Computed values

- Y7In3N2 [Cmmm], (010) surface plane: RPBE (remark: on (010), next to Y) RPBE energy barrier for dissociative chemisorption of N2(g) 0.89 eV, RPBE energy of N2 fragments coadsorbed on neighboring sites -2.04 eV
- Ni8ZnSi2 [C2/m], (51-1) surface plane: RPBE (remark: on (51−1), next to Ni) RPBE energy barrier for dissociative chemisorption of N2(g) 1.94 eV, ΔE‡(N2* dissociation, RPBE) 2.17 eV, RPBE transition-state energy for N2 dissociation 1.939 eV